MgLuNO (space group Pmma)
functional: MACE-MPA-0 (machine-learned potential)
G_Hill: 55.50 GPa
Young's modulus (Voigt–Reuss–Hill average): 145.5 GPa
Poisson's ratio νH in the Hill approximation: 0.311
polycrystalline longitudinal sound velocity: 5.397 km/s
transverse acoustic velocity vT in polycrystalline form: 2.825 km/s
elastic Debye temperature θD: 393.3 K

Pt3Fe2Mn (space group P2/m, No. 10)
functional: PET-OMat-S (machine-learned potential)
remark: not the ground state
G_Hill: 78.39 GPa
Young's modulus (Voigt–Reuss–Hill average): 205.1 GPa
Poisson's ratio νH in the Hill approximation: 0.308
polycrystalline longitudinal sound velocity: 4.407 km/s
transverse acoustic velocity vT in polycrystalline form: 2.321 km/s
elastic Debye temperature θD: 318.3 K

MgGaIrCa (space group R3m, No. 160)
functional: PET-OMAD-S (machine-learned potential)
G_Hill: 17.04 GPa
Young's modulus (Voigt–Reuss–Hill average): 45.49 GPa
single-crystal elastic constant C11: 104.3 GPa
single-crystal elastic constant C12: 69.13 GPa
single-crystal elastic constant C13: 17.88 GPa
single-crystal elastic constant C33: 50.03 GPa

Mo7Al (space group P4/mmm, No. 123)
functional: PET-OMat-S (machine-learned potential)
G_Hill: 78.17 GPa
Young's modulus (Voigt–Reuss–Hill average): 209.5 GPa
single-crystal elastic constant C11: 327.9 GPa
single-crystal elastic constant C12: 165.0 GPa
single-crystal elastic constant C13: 166.8 GPa
single-crystal elastic constant C33: 311.4 GPa

Ru4Al3Ga (space group Im-3m)
functional: PET-OMAD-S (machine-learned potential)
G_Hill: 97.11 GPa
Young's modulus (Voigt–Reuss–Hill average): 251.8 GPa
largest normal-mode wavenumber at the simulation cell's Brillouin-zone center: 349.7 cm^-1
enthalpy of mixing ΔH_mix from the Pm-3m end members RuAl and RuGa: -4.132 meV/atom
Poisson's ratio νH in the Hill approximation: 0.296
polycrystalline longitudinal sound velocity: 6.200 km/s

CuZr4Mg (space group P4/mmm, No. 123)
functional: EAM (force field)
G_Hill: 32.82 GPa
Young's modulus (Voigt–Reuss–Hill average): 88.49 GPa
single-crystal elastic constant C11: 132.6 GPa
single-crystal elastic constant C12: 66.54 GPa
single-crystal elastic constant C13: 90.90 GPa
single-crystal elastic constant C33: 112.4 GPa

Mn7S3Te4 (space group Imm2, No. 44)
functional: MACE-MPA-0 (machine-learned potential)
remark: not the ground state
G_Hill: 13.94 GPa
Young's modulus (Voigt–Reuss–Hill average): 36.86 GPa
Poisson's ratio νH in the Hill approximation: 0.322
polycrystalline longitudinal sound velocity: 3.574 km/s
transverse acoustic velocity vT in polycrystalline form: 1.830 km/s
elastic Debye temperature θD: 200.4 K

Al2CuIr (space group P6_3mc, No. 186)
functional: MACE-MPA-0 (machine-learned potential)
G_Hill: 57.60 GPa
Young's modulus (Voigt–Reuss–Hill average): 153.0 GPa
single-crystal elastic constant C11: 264.9 GPa
single-crystal elastic constant C12: 113.8 GPa
single-crystal elastic constant C13: 87.17 GPa
single-crystal elastic constant C33: 234.0 GPa

Zn4W2Ti5Sc (space group I4/mmm, No. 139)
functional: PET-OMat-S (machine-learned potential)
G_Hill: 47.37 GPa
Young's modulus (Voigt–Reuss–Hill average): 124.6 GPa
largest normal-mode wavenumber at the simulation cell's Brillouin-zone center: 273.1 cm^-1
Poisson's ratio νH in the Hill approximation: 0.315
polycrystalline longitudinal sound velocity: 4.777 km/s
transverse acoustic velocity vT in polycrystalline form: 2.483 km/s

GaAl3S4Te2 (space group Cm, No. 8)
functional: PBEsol
G_Hill: 17.37 GPa
Young's modulus (Voigt–Reuss–Hill average): 43.14 GPa
Poisson's ratio νH in the Hill approximation: 0.242
polycrystalline longitudinal sound velocity: 3.797 km/s
transverse acoustic velocity vT in polycrystalline form: 2.215 km/s
elastic Debye temperature θD: 249.9 K

Cu2AgPd3 (space group P-3m1, No. 164)
functional: MACE-MPA-0 (machine-learned potential)
G_Hill: 49.90 GPa
Young's modulus (Voigt–Reuss–Hill average): 133.4 GPa
single-crystal elastic constant C11: 224.4 GPa
single-crystal elastic constant C12: 101.7 GPa
single-crystal elastic constant C13: 85.49 GPa
single-crystal elastic constant C33: 230.5 GPa

Ti2N2O (space group Cmc2_1, No. 36)
functional: MACE-MPA-0 (machine-learned potential)
G_Hill: 25.72 GPa
Young's modulus (Voigt–Reuss–Hill average): 68.72 GPa
largest normal-mode wavenumber at the simulation cell's Brillouin-zone center: 743.3 cm^-1
Poisson's ratio νH in the Hill approximation: 0.336
polycrystalline longitudinal sound velocity: 6.146 km/s
transverse acoustic velocity vT in polycrystalline form: 3.057 km/s

V2NAs (space group P63/mmc)
functional: PET-OMAD-S (machine-learned potential)
G_Hill: 88.55 GPa
Young's modulus (Voigt–Reuss–Hill average): 231.5 GPa
single-crystal elastic constant C11: 289.2 GPa
single-crystal elastic constant C12: 130.0 GPa
single-crystal elastic constant C13: 169.8 GPa
single-crystal elastic constant C33: 284.9 GPa

Ni4Pt4Fe (space group I4/mmm, No. 139)
functional: MACE-MPA-0 (machine-learned potential)
G_Hill: 89.33 GPa
Young's modulus (Voigt–Reuss–Hill average): 236.8 GPa
single-crystal elastic constant C11: 346.0 GPa
single-crystal elastic constant C12: 141.0 GPa
single-crystal elastic constant C13: 187.5 GPa
single-crystal elastic constant C33: 310.3 GPa

NaCsS (space group R-3m, No. 166)
functional: PET-OMAD-S (machine-learned potential)
G_Hill: 6.79 GPa
Young's modulus (Voigt–Reuss–Hill average): 17.30 GPa
single-crystal elastic constant C11: 26.24 GPa
single-crystal elastic constant C12: 9.47 GPa
single-crystal elastic constant C13: 11.02 GPa
single-crystal elastic constant C33: 11.38 GPa

GeSiO4 (space group Cmmm)
functional: PBEsol
G_Hill: 166.1 GPa
Young's modulus (Voigt–Reuss–Hill average): 411.5 GPa
Poisson's ratio νH in the Hill approximation: 0.238
polycrystalline longitudinal sound velocity: 9.566 km/s
transverse acoustic velocity vT in polycrystalline form: 5.607 km/s